non-crystalline In-Ga oxide of metal composition In:Ga = 3:1, Ga atom (bonded to 5 O; 2.24 Å from the defect) at interstitial H (charge +1; as a hydroxyl; nearest metals Ga at 2.2 Å, In at 2.6 Å, In at 2.6 Å, In at 2.7 Å and In at 2.7 Å) by HSE06 on r2SCAN geometries (remark: such values missed their lab check; a learned potential made the glass) => ⁷¹Ga quadrupole coupling C_Q (eQV_zz/h) 16.4 MHz
Si(100)-(2×1), with one H on each dimer atom, reaction Si-H* + GaMe3 → Si-Me* + GaHMe2 (ligand's swap with surface hydrogen), 1.18 nm² cell by HSE06-D3(BJ)//r2SCAN+rVV10 (remark: its k-points omit Γ, so the gap may be too wide) => vacuum-referenced LUMO level of the slab after the step and desorption of any gaseous product -3.23 eV
gaseous PtI4, name: platinum tetraiodide by G0W0@ωB97X-D3(BJ)//ωB97X-D3(BJ) (remark: not checked against measurements) => BE of occupied level 7 (levels counted from the highest, degeneracies grouped) 9.6 eV, BE of occupied level 8 (levels counted from the highest, degeneracies grouped) 9.6 eV, BE of occupied level 9 (levels counted from the highest, degeneracies grouped) 10.2 eV, BE of occupied level 10 (levels counted from the highest, degeneracies grouped) 10.9 eV, BE of occupied level 11 (levels counted from the highest, degeneracies grouped) 11.2 eV, BE of occupied level 12 (levels counted from the highest, degeneracies grouped) 11.4 eV
Mo_i in amorphous La2O3, charge state +5, averaged over cells by r2SCAN (remark: a learned potential made the glass) => Bader charge of Mo at the start of migration 2.49 e, M_tot at the migration IS 1 μB, shortest interatomic distance to Mo in the initial state of migration 1.82 Å, lattice strain energy of the amorphous network before the migration jump 11.95 eV
lone gallium adatom on suspended monolayer 1H-WS2 with one oxygen dopant replacing an S atom of the upper face by RPBE on r2SCAN+rVV10 geometries (remark: the same calculation in r2SCAN+rVV10 missed its lab check) => E_ads at the most favorable site, referenced to the isolated atom, positive for binding 0.51 eV, E_TS − E_free atom for penetration through the sheet 5.35 eV, energy change from an adatom on the pristine sheet to the most stable site -0.21 eV, energy relative to an adatom on the pristine sheet at the transition state for passing through 5.65 eV
AlAs (F-43m) with O on 3.12% of the As sites (6.8×10²⁰ cm⁻³), periodic array of neutral dopants, at the undoped r2SCAN lattice, site symmetry 3m, no spin-orbit coupling by TASK on r2SCAN geometries (remark: not checked against measurements) => shift of the valence band maximum on doping, referenced to the host atomic cores -0.025 eV, Bloch spectral weight of the VB edge 90 %, oxygen character of the valence band edge 0.5 %, VBM spin splitting (minority − majority) 0.014 eV, E_C(doped) − E_C(undoped) with the host cores aligned 0.060 eV, Bloch spectral weight of the CB edge 81 %
wurtzite GaN (space group #186), Mn–Al defect pair (Mn_Ga–Al_Ga), charge 0, spin 2, about Cs symmetry, nucleus: Ga with 4 N at 1.94 to 1.95 Å, 3.2 Å from the atom with the most spin, mean of 2 alike by r2SCAN on HSE06 geometries (remark: the isotropic part lacks core polarization; in a test radical the isotropic part was over 25% off the all-electron value) => A_iso(⁶⁹Ga) 20.3 MHz, ⁶⁹Ga anisotropic hyperfine parameter b (A∥ = a + 2b) 1.34 MHz
extra Na atom at an interstitial site near the amorphous Al2O3/amorphous InGa3Zn2O8 interface, 1.5 Å into the amorphous InGa3Zn2O8 from interface 2, bonded to 5 O + 1 Zn at charge +1, Fermi level at the VBM of amorphous InGa3Zn2O8, against bcc Na by HSE06 (remark: one site in one model; includes a wider rearrangement of the stack; the defect moves or rebonds away from this site; a hybrid's energy for a metal is a doubtful reference; not checked against measurements) => E^f (q = +1) -4.08 eV